DFT results

Calculations on Ge substituting for Bi in RbInBiH (R3m) (1 in 8) with MACE-MPA-0 (machine-learned potential) yield a substitutional energy of 0.55 eV.
With r²SCAN+D3(BJ)+SOC, we obtain for a substitutional iodine impurity at the selenium site (site 2 of 2) in rhombohedral Zn4SSeTe2 (R3m) (1 of 6 replaced) (remark: doubtful: it includes the strain energy of another functional's geometry) a substitutional energy of 2.02 eV.
Calculations on a substitutional gallium impurity at the aluminum site (next to 6 Al, 6 Ni and 2 Pt) in orthorhombic Al3Ni2Pt (Pmmm) (1 of 12 replaced) with MACE-MPA-0 (machine-learned potential) yield a substitutional energy of 0.70 eV.
With PBEsol, we obtain for a substitutional iron impurity at the nickel site in trigonal NiPdK2H6 (P-3m1) (1 of 6 replaced) a substitutional energy of 0.97 eV.